Computed values

According to r²SCAN, Ca11Mn2N10 (space group Cm) has a hole mass along the a-axis of 3.1 m_0 and a hole effective mass along b of 4.0 m_0.
According to r2SCAN+rVV10, monoclinic K3SiSe3 (space group C2/m) has a hole effective mass at 7° from the normal to the ab plane of 0.90 m_0, a hole effective mass along b of 1.9 m_0 and a hole effective mass mh* at 7° from [100] of 4.1 m_0.
According to r2SCAN+rVV10, monoclinic Sn(HF2)F3 (space group C2/c) has a hole effective mass along b of 5.5 m_0, a hole effective mass at 10° from the normal to the bc plane of 11 m_0 and a hole effective mass at 10° from the c axis of 48 m_0.
According to r²SCAN, monoclinic Ba4LaIr3O12 (space group C2/m) has a hole mass along the a-axis of 2.3 m_0, a hole effective mass along b of 2.7 m_0 and an effective mass of holes along c* of 29 m_0.
According to r2SCAN+rVV10, Cs2Y2PaS6 (space group C2/m) has a hole mass along the a-axis of 33 m_0.
According to r2SCAN+rVV10, monoclinic CsYMgSe3 (space group P2_1/m) has a hole effective mass mh* at 3° from [100] of 0.74 m_0, a hole effective mass along b of 1.5 m_0 and a hole effective mass at 3° from the normal to the ab plane of 9.4 m_0.
At the r2SCAN+rVV10 level, trigonal Cs3Li2NpBr9 (space group P-3m1) shows an ab-plane hole mass of 1.8 m_0.
According to r²SCAN, hexagonal Li2TaNbO4 (space group P-6m2) has an ab-plane hole mass of 0.63 m_0 and a hole mass parallel to the c-axis of 2.9 m_0.
According to r2SCAN+U, orthorhombic CsFeF4 (space group Pmma) has a hole effective mass along b of 3.0 m_0, a hole mass along the a-axis of 5.1 m_0 and a hole mass parallel to the c-axis of 34 m_0.
According to r²SCAN, rhombohedral KNa2SbF6 (space group R3) has an ab-plane hole mass of 9.9 m_0 and a hole mass parallel to the c-axis of 5.7 m_0.
At the r2SCAN+U level, triclinic RbCo(SeO4)2 (space group P-1) shows a hole effective mass mh* at 2° from [010] of 4.2 m_0, a hole effective mass at 14° from [101] of 5.4 m_0 and a hole effective mass at 21° from the normal to the bc plane of 8.2 m_0.
At the r²SCAN level, tetragonal Hf2Ni2InBi (space group I-42d) shows an ab-plane hole mass of 0.74 m_0 and a hole mass parallel to the c-axis of 0.75 m_0.
At the r²SCAN level, Rb2BaPuO5 (space group Immm) shows a hole effective mass along b of 6.4 m_0 and a hole mass along the a-axis of 15 m_0.
According to r2SCAN+U+rVV10, trigonal MnPoI6 (space group P-31m) has an ab-plane hole mass of 1.5 m_0 and a hole mass parallel to the c-axis of 6.7 m_0.
At the r²SCAN level, β-B2O3 (space group Cmc21) shows a hole mass along the a-axis of 2.4 m_0, a hole mass parallel to the c-axis of 2.5 m_0 and a hole effective mass along b of 5.1 m_0.
According to r²SCAN, monoclinic K4Be3O5 (space group C2/c) has a hole effective mass at 3° from the normal to the ab plane of 9.8 m_0, a hole effective mass mh* at 3° from [100] of 22 m_0 and a hole effective mass along b of 35 m_0.
According to r2SCAN+U, Cr2OCl2 (space group Fddd) has a hole mass along the a-axis of 2.1 m_0, a hole effective mass along b of 2.7 m_0 and a hole mass parallel to the c-axis of 3.7 m_0.
According to r²SCAN, orthorhombic Ba2InAlO5 (space group Imma) has a hole mass along the a-axis of 0.40 m_0 and a hole mass parallel to the c-axis of 0.62 m_0.
At the r2SCAN+rVV10 level, tetragonal BaTe2 (space group I4/mcm) shows an ab-plane hole mass of 0.31 m_0 and a hole mass parallel to the c-axis of 1.8 m_0.
According to r2SCAN+U, trigonal NiVAsO6 (space group P-31c) has an ab-plane hole mass of 4.5 m_0 and a hole mass parallel to the c-axis of 2.9 m_0.
According to r2SCAN+rVV10, monoclinic C2H12O4S (space group P2_1/c) has a hole effective mass along b of 7.2 m_0, a hole mass parallel to the c-axis of 10 m_0 and a mh* normal to the bc plane of 18 m_0.
According to r2SCAN+rVV10, SrAsS3 (space group P21/c) has a hole effective mass at 10° from the normal to the ab plane of 1.2 m_0, a hole effective mass mh* at 10° from [100] of 3.4 m_0 and a hole effective mass along b of 5.9 m_0.
At the r2SCAN+rVV10 level, monoclinic K3MnZr2Te6 (space group C2/m) shows a hole effective mass along b of 0.88 m_0, a hole effective mass at 2° from the normal to the bc plane of 10 m_0 and a hole effective mass at 2° from the c axis of 34 m_0.
At the r2SCAN+U level, monoclinic FrNiO2 (space group C2/m) shows a hole mass parallel to the c-axis of 2.2 m_0.